When gaseous ZrCl3(StBu)⁻ (doublet, anion of: (tert-butanethiolato)trichlorozirconium) is calculated with ωB97X-D3(BJ), the largest Cl-Zr-S angle is 112 degrees.